First-principles data

According to r²SCAN ΔSCF, an O atom (neighbours Ga at 1.89 Å (which has 4 O), Zn at 1.96 Å (5 O), In at 2.14 Å (4 O), Zn at 2.16 Å (5 O); 2.71 Å from the defect) at interstitial H (charge -1; as H on metal; nearest metals Zn at 1.8 Å, In at 2.0 Å, Ga at 2.8 Å, Ga at 3.1 Å and In at 3.2 Å) in InGaZnO<sub>4</sub> in the amorphous phase (remark: not checked against measurements; a learned potential made the glass; usually not the lowest form at this charge; without the cell's charged background, about 0.2 eV higher per unit of positive charge) has a ΔE<sub>B</sub>(O 1s) with respect to the pristine-film O average of 0.04 eV.
At the r²SCAN ΔSCF level, P on Si's site next to interstitial O in α-quartz SiO2 (P3221) (charge -1, atom: O with 1 P at 1.58 Å and 1 Si at 1.84 Å, part of the defect) (remark: such values missed their lab check) shows a binding-energy shift of the O 1s photoemission peak from its position in the defect-free material of -2.25 eV, an initial-state contribution to the O 1s core-level shift relative to the perfect crystal of -1.78 eV and a screening contribution to the O 1s binding-energy shift with respect to the pristine crystal of -0.47 eV.
At the HSE06 ΔSCF on r²SCAN geometries level, an O atom (neighbours Ga at 1.90 Å (which has 3 O), Zn at 2.00 Å (4 O), Zn at 2.00 Å (4 O), Zn at 2.03 Å (4 O); 2.86 Å from the defect) at an O vacancy holding one H (charge -1; as H on metal; the missing O was bonded to 1 Ga and 2 Zn; nearest metals Zn at 1.8 Å, Zn at 2.1 Å, Zn at 2.7 Å, Zn at 2.7 Å and Ga at 2.9 Å) in a-Ga-Zn-O (cation ratio Ga:Zn = 1:5) (remark: not checked against measurements; a learned potential made the glass; metals trap two of the electrons, and in HSE06 such forms are almost never as stable as charge +1; without the cell's charged background, about 0.2 eV higher per unit of positive charge) shows a ΔE<sub>B</sub>(O 1s) with respect to the pristine-film O average of 0.00 eV.
According to PBEsol ΔSCF on r²SCAN geometries, B<sub>Mg</sub> in B1 MgO (charge +1, atom: O with 5 Mg at 2.00 to 2.06 Å, 2.9 Å from the defect) (remark: such values missed their lab check) has a binding-energy shift of the O 1s photoemission peak from its position in the defect-free material of -0.36 eV.